We ran HSE06 on Ba2Lu2CuAgS6 (Amm2, no. 38) and found that its median energy of the optical transitions is 6.516 eV.

When RuIn3 (Pnma, no. 62) is calculated with r2SCAN, the volume is 21 Å³ per atom.

When TaWS2Se2 (R3m, no. 160) is calculated with LDA (remark: doubtful: it includes the strain energy of another functional's geometry), the formation energy is -1.0 eV per atom.

We ran PBEsol on Au4InSi(100) surface (P-1, no. 2) (4.5 Å film) and found that its work function is 4.6 eV.

When a neutral vacancy on the nitrogen sublattice (site 2 of 3) in In2NAs (P1, no. 1) (24-atom cell, from the pure elements) is calculated with SOGGA11 (remark: doubtful: it includes the strain energy of another functional's geometry), the formation energy is 0.5 eV.

When the (11-20) surface of CoAu2AgIn (P3m1) (6.5 Å film) is calculated with r2SCAN, the density of states within about 0.2 eV of the Fermi level is 0.392 states/eV per atom, the spin polarisation near the Fermi level is -8.17 % and the largest spin moment on one atom is 2.042 μB.

We ran HSE06 on the (10-10) surface of ZrPtSi (P63mc) (7.3 Å film) and found that its theoretical band gap is 0.0 eV.

We ran r2SCAN on a neutral vacancy on the gallium sublattice (site 1 of 3) in Cu4Ga3AlO8 (P2/m, no. 10) (32-atom cell, from the pure elements) and found that its formation energy is 7.1 eV.